Calculated properties

1. ZrPo (P6_3/mmc, No. 194), uniaxial strain ∥ [1-100]: +1.5%, transverse dimensions constant: DFT-PBEsol calculated band gap 0.00 eV
2. C13H10N4O5 (C2), at 1 GPa: rVV10 calculated band gap 1.59 eV
3. Hg2Mg3S4Se (R3m, No. 160), at the lattice parameters of Pb2Mg3S4Se: EV93 calculated band gap 0.71 eV
4. sinoite (disilicon dinitride oxide), [100], [010] shear strain component = +1.2%: TASK calculated band gap 7.41 eV
5. La2O3 (Pnma), -0.5% biaxial strain in the (100) plane: DFT-HSE06 calculated band gap 3.82 eV [experimental value: unstrained La2O3 (P-3m1): band gap = 5.4 eV]
6. LiZrPdAl (F-43m, No. 216): DFT-HSE06 calculated band gap 1.08 eV
7. Cu3VS3Te (R3m): DD-RSH-CAM calculated band gap 1.95 eV
8. Y5Ti3N8 (I4/mmm), C2/m order with 58% unlike pairs: DFT-HSE06 calculated band gap 0.00 eV
9. Ga2SSeTe (Pm, No. 6): r2SCAN+D3(BJ) calculated band gap 0.68 eV
10. WS3 (tungsten trisulfide) (Pbcn, No. 60): DD-r2SCANH calculated band gap 1.33 eV
11. Ga4Al2As3Bi3 (P3m1, No. 156), at the lattice parameters of Ga4Al2As3Sb3: WC calculated band gap 0.00 eV
12. Ba2Zn2AsSbF2 (P4mm): DFT-HSE06 calculated band gap 0.52 eV